formula; method; defect relaxation energy for the first captured electron [eV]; photoionization energy of the first trapped electron [eV]; E_B [eV]
threefold-coordinated oxygen vacancy in HfO2 at Δμ(O) = −2.6 eV; r²SCAN (Freysoldt); 1.11; 2.95; 0.000